DFT results

Within r2SCAN ΔSCF on r2SCAN+rVV10 geometries, a surface Zr atom (bonded to 6 O, and to O of the adsorbate; 1.8 Å below the adsorbate-free surface's top heavy atom) beside intact adsorbed MoO2Cl2 on hydroxylated (-111) surface of monoclinic ZrO2 with 4.5 bridging OH groups per nm² (adsorbate coverage of 0.75 per nm²) (remark: its lab check passed, but had no case like this; a bond of the surface opens; less sure for a transition metal in a compound) is found to have a Zr 3d5/2 binding energy shift relative to the substrate peak of 0.12 eV, a Zr 3d5/2 initial-state shift vs. the substrate line of 0.07 eV and a final-state (screening) contribution to the Zr 3d5/2 binding energy shift from the substrate line of 0.05 eV.